AgZn2Ga (R3m), +3.38% shear strain between [1-100] and [11-20] by HISS -> theoretical band gap E_g 0.00 eV
Cu2LiKBr4 (I222), uniaxially strained by -1% along [010] by PBEsol+D3 -> theoretical band gap E_g 1.68 eV
TiHfS4 (P-3m1), ε_biax = +3.6% in the (0001) plane by r2SCAN+rVV10 -> theoretical band gap E_g 0.49 eV
ZnSe (R3m) by DFT-HSE06 -> theoretical band gap E_g 2.47 eV [lab value: ZnSe (F-43m): band gap = 2.7 eV (bulk)]
Ni2PtSi2 (P4/mbm) by DFT-r2SCAN -> theoretical band gap E_g 0.00 eV
Zn2CdMgS4 (R3m), -3.6% [11-20] uniaxial strain, lateral dimensions fixed by B1WC -> theoretical band gap E_g 2.64 eV
VZrB4 (P6/mmm), (1+1) SL by HISS -> theoretical band gap E_g 0.00 eV
MgCdZn3Se5 (R3m) by BLYP -> theoretical band gap E_g 0.80 eV
CdCu2GeS2Se2 (Fmm2) by SG4 -> theoretical band gap E_g 0.20 eV
HfPbK2Te4 (P2/m), at 0.5 GPa by DFT-r2SCAN -> theoretical band gap E_g 0.58 eV
SrZrAg2Zn2 (P-3m1) by DFT-HSE06 -> theoretical band gap E_g 0.00 eV
BiYNa2O4 (P2/m), at 5 GPa by HSE12 -> theoretical band gap E_g 3.52 eV
IrBa2O3 (Immm) by HSEsol -> theoretical band gap E_g 0.00 eV
Sr2CaSb2 (Cmc21) by DFT (LDA) -> theoretical band gap E_g 1.10 eV
Pd2Au3Ni3 (C222) by WC -> theoretical band gap E_g 0.00 eV
Al4P2AsSb (I-4) by AM05 -> theoretical band gap E_g 1.14 eV